| compound | space group | case | method | remark | energy of formation [eV] |
|---|---|---|---|---|---|
| In3Al2AsSb4 | C2 | neutral In on the Sb site (InSb) (next to 1 Al and 3 In), relative to the pure elements, supercell of 30 atoms | N12 | doubtful: it includes the strain energy of another functional's geometry | 1.90 |
| Y3RhGa3Si2 | P31m | neutral Ga on the Y site (GaY), relative to the pure elements, supercell of 27 atoms | PET-OMAD-S (machine-learned potential) | - | 2.21 |
| Ti2TaSn | P42/mmc | neutral Ta vacancy, 32-atom cell, from the pure elements | r2SCAN+SOC | doubtful: it includes the strain energy of another functional's geometry | 1.32 |
| Cs2AgAs | Cmcm | neutral Ag monovacancy (VAg), relative to the pure elements, supercell of 32 atoms | HSE | doubtful: it includes the strain energy of another functional's geometry | 1.47 |
| Nb3ReSe8 | - | neutral Se vacancy (site 2 of 4) in a sheet, 36-atom cell, from the pure elements | r²SCAN | doubtful: it includes the strain energy of another functional's geometry | 2.74 |
| CaZnIn | Pnma | neutral In on the Zn site (InZn), relative to the pure elements, supercell of 24 atoms | r²SCAN | - | -0.24 |
| In8N5As3 | P3m1 | neutral N monovacancy (VN) (site 1 of 5), relative to the pure elements, supercell of 48 atoms | GGA-PBEsol | - | 0.00 |
| V2OF4 | P-1 | neutral O interstitial, 28-atom cell, from the pure elements | LDA | doubtful: it includes the strain energy of another functional's geometry | -1.29 |
| Ca2FeIr4Ge3 | P-4m2 | neutral Ca interstitial, 30-atom cell, from the pure elements | MACE-MPA-0 (machine-learned potential) | not the ground state | 2.41 |
| SrNi2As2O8 | R-3 | neutral O monovacancy (VO) (4-fold site), relative to the pure elements, supercell of 52 atoms | r2SCAN+rVV10 | doubtful: it includes the strain energy of another functional's geometry | 2.19 |
| MgCd5S2Te4 | P1 | neutral Te monovacancy (VTe) (site 2 of 4), relative to the pure elements, supercell of 24 atoms | optB86b-vdW | doubtful: it includes the strain energy of another functional's geometry | 1.83 |
| Ta2NbN3 | P63/mmc | neutral N monovacancy (VN) (next to 3 Nb and 3 Ta), relative to the pure elements, supercell of 48 atoms | SOGGA | doubtful: it includes the strain energy of another functional's geometry | 3.73 |
| In4Ga3Sb7 | I-4m2 | neutral Ga self-interstitial (Ga_i), relative to the pure elements, supercell of 28 atoms | GGA-PBEsol | - | 1.37 |
| RbTlS | R3m | neutral H interstitial, 36-atom cell, from the pure elements | HSE | - | 1.32 |
| Y4AuGaO | P21/m | neutral Ga on the Y site (GaY) (next to 1 O), relative to the pure elements, supercell of 28 atoms | PET-MAD-S 1.6 (machine-learned potential) | - | 0.97 |
| TiCoNiZn | F-43m | neutral Ti on the Co site (TiCo), relative to the pure elements, supercell of 32 atoms | PET-OMat-S (machine-learned potential) | - | 1.34 |
| BaCaZn2Ga2 | P-3m1 | neutral Ba monovacancy (VBa), relative to the pure elements, supercell of 24 atoms | HSE | doubtful: it includes the strain energy of another functional's geometry | 2.80 |
| ThCr2Si2-type SrCo2Si2 | I4/mmm | neutral Si vacancy, 25-atom cell, from the pure elements | optB86b-vdW | doubtful: it includes the strain energy of another functional's geometry | 3.26 |
| Ba3InS4Cl | I4/mcm | neutral Li interstitial defect (Li_i), relative to the pure elements, supercell of 36 atoms | GGA-PBEsol | - | 0.62 |
| InGaAlP3 | P21 | neutral P vacancy (next to 1 Al, 2 Ga and 1 In), 24-atom cell, from the pure elements | GGA-PBEsol | doubtful | 2.99 |
| In3Sn5 | Pmmm | neutral Sn on the In site (SnIn) (next to 2 In and 10 Sn), tin-rich, 32 atoms/cell | GGA-PBEsol | - | 0.04 |
| Sc5Ir3 | P63/mcm | neutral Ir vacancy, 32-atom cell, Sc-rich | GGA-PBEsol | - | 0.12 |
| NiCu3 | C2/m | neutral Cu monovacancy (VCu) (site 3 of 3), copper-rich, 32 atoms/cell | GGA-PBEsol | doubtful: it relaxed to a cell whose proportions differ from the given one's by over 8% | 1.54 |
| CdZn5S2Se4 | P3m1 | neutral Cd on the Zn site (CdZn) (site 4 of 5), relative to the pure elements, supercell of 36 atoms | LDA | doubtful: it includes the strain energy of another functional's geometry | 0.14 |
| Mn3ZnF8 | C222 | neutral F monovacancy (VF) (site 1 of 3), relative to the pure elements, supercell of 36 atoms | GGA-PBEsol | not the ground state | 5.06 |
| ScPoBr | Pmmn | neutral Po on the Sc site (PoSc), relative to the pure elements, supercell of 24 atoms | optB88-vdW | doubtful: it includes the strain energy of another functional's geometry | 4.22 |
| Pt2Cu3 | Pm | neutral Pt on the Cu site (PtCu) (site 1 of 6), copper-rich, 30 atoms/cell | SevenNet-0 (machine-learned potential) | - | -0.19 |
| copper(II) oxide (CuO) | P42/mmc | neutral O monovacancy (VO), 32-atom supercell at +1.5% equibiaxial strain parallel to (001), Cu-rich growth conditions | PET-OMat-S (machine-learned potential) | - | 0.73 |
| InGa6AlN8 | F-43m | neutral Cu interstitial defect (Cu_i), relative to the pure elements, supercell of 32 atoms | GGA-PBEsol | - | 4.50 |
| antimony telluroiodide (SbTeI) | C2/m | neutral Sb self-interstitial (Sb_i), relative to the pure elements, supercell of 36 atoms | LDA | doubtful: it includes the strain energy of another functional's geometry | 1.33 |
| InGa4Al2As7 | R3m | neutral As monovacancy (VAs) (site 2 of 7), relative to the pure elements, supercell of 42 atoms | GGA-PBEsol | - | 3.76 |
| In3Ga2Al2Sb7 | Cm | neutral In vacancy (site 2 of 3), 42-atom cell, from the pure elements | PBEsol+D3 | doubtful: it includes the strain energy of another functional's geometry | 2.11 |